HSE06 run on monoclinic Pb2MgSnS4 in No. 10 finished: calculated minimum direct band gap = 0.187 eV
HSE06 run on triclinic Ag2GaBSSe3 in No. 1, biaxially strained by -1% in the (001) plane finished: calculated minimum direct band gap = 2.218 eV
r2SCAN run on Be2Hg2STe3 in Pmm2, -3% biaxial strain in the (001) plane, other dimensions held finished: calculated minimum direct band gap = 0.567 eV
PBEsol run on Mg2Be4S3Se3 in P3m1 finished: calculated minimum direct band gap = 3.371 eV